compound; symmetry; case; functional; result
rhombohedral Al2In5As4P3; R3m, No. 160; -; vdW-DF2; calculated lowest direct bandgap 0.238 eV
Ca2Sn2GeP; P4mm; -; optB88-vdW; density of states within about 0.2 eV of the Fermi energy 0.447 states/eV per atom
YNi2B2C; I4/mmm; +1.2% biaxial strain in the (100) plane; TASK; density of states within about 0.2 eV of the Fermi energy 0.486 states/eV per atom
trigonal Y2InSc3N6; P3m1, No. 156; -; PBEsol; ΔEf -1.57 eV/atom
rhombohedral LiScSe2; R3m, No. 160; -; r²SCAN; CBM effective mass 0.87 m_0
monoclinic Ga4Cu2As2SeS3; C2, No. 5; -; PBEsol; average volume per atom 20.2 Å³ per atom
Rh2PtIn; P4/mmm; -; r²SCAN; "lowest Γ-point phonon frequency excluding acoustic modes (imaginary reported as negative) 114.5 1/cm; ab-plane electron-phonon resistivity at 300 K 11.52 micro-ohm cm; phonon-limited electrical resistivity ρc at 300 K 8.979 micro-ohm cm; dimensionless electron–phonon coupling λel-ph 0.287; electron mean free path at 300 K 9.245 nm"
Sc2ZnSiO6; R3; -; rigid-ion Morse (force field); "elastic stiffness coefficient c44 62.77 GPa; VRH Poisson's ratio 0.281; longitudinal wave velocity of the polycrystalline aggregate 7.843 km/s; shear sound speed (polycrystalline) 4.328 km/s; elastic-constant Debye temperature TD 656.9 K"